formula & space group & method & result \\
\hline
ThRu2B2 & Fddd & r2SCAN & resistivity–mean free path product along the worst axis 28.6 ×10⁻¹⁶ Ω m² \\
Nb$_2$RhPt$_6$ & C2/m, #12 & r2SCAN & resistivity–mean free path product along the worst axis 21.2 ×10⁻¹⁶ Ω m² \\
LaPd$_2$Cu$_3$ & P6/mmm, #191 & r2SCAN & resistivity–mean free path product along the worst axis 27.4 ×10⁻¹⁶ Ω m² \\
PtAu$_2$Sn$_2$Ge$_2$ & C2/m, #12 & r2SCAN & resistivity–mean free path product along the worst axis 20.2 ×10⁻¹⁶ Ω m² \\
La8Bi5Te & I-4 & r²SCAN+rVV10 & resistivity–mean free path product along the worst axis 43.6 ×10⁻¹⁶ Ω m²; degree of transport spin polarisation -9 % \\
Hf$_2$Ir$_5$Ge & Pbam, #55 & r2SCAN & resistivity–mean free path product along the worst axis 52.8 ×10⁻¹⁶ Ω m² \\
Ba$_6$Rh$_2$PdAu & R3, #146 & r2SCAN & resistivity–mean free path product along the worst axis 42.7 ×10⁻¹⁶ Ω m² \\
Ba$_8$NSe$_3$S$_3$ & R$\bar{3}$m, #166 & r²SCAN+rVV10 & resistivity–mean free path product along the worst axis 526 ×10⁻¹⁶ Ω m²; degree of transport spin polarisation 30 % \\
FrLiAm2O4 & Cmcm & r2SCAN & resistivity–mean free path product along the worst axis 603 ×10⁻¹⁶ Ω m²; degree of transport spin polarisation 100 % \\
Ba$_2$Sr$_2$Mg & I4/mmm, #139 & r2SCAN & resistivity–mean free path product along the worst axis 63.2 ×10⁻¹⁶ Ω m²; degree of transport spin polarisation -6 % \\
DyPdSb & P6$_3$mc, #186 & r2SCAN & resistivity–mean free path product along the worst axis 211 ×10⁻¹⁶ Ω m² \\
LiCrAl6 & P4/mmm & r2SCAN & resistivity–mean free path product along the worst axis 24.9 ×10⁻¹⁶ Ω m² \\